## Sc$_{3}$Y$_{2}$N$_{5}$ (C2/m, monoclinic), +0.75% biaxial strain in the (001) plane
MACE-MPA-0+D3(BJ) (machine-learned potential) results
mean atomic volume: 12.8 Å³/atom

## BaK$_{3}$Se$_{2}$I (P4/mmm, tetragonal)
PBEsol results
remark: without LO-TO splitting
highest Γ-point phonon frequency: 158 cm⁻¹